Calculated properties

Formula & Space group & Case & Method & Result \\
\hline
In$_4$AlP$_4$As & Imm2 & Ru replacing In (site 3 of 4), 1-in-20 replacement & HSE06 hybrid DFT & computed E$_{gap}$ (HOMO-LUMO) 0.697 eV; total magnetic moment per cell 1 Bohr magnetons; largest single-site spin moment (m$_{max}$) 0.484 Bohr magnetons \\
alpha-cristobalite GeO$_2$ & P4$_1$2$_1$2 & P replacing O, 1-in-16 replacement & vdW-DF-cx & computed E$_{gap}$ (HOMO-LUMO) 1.113 eV \\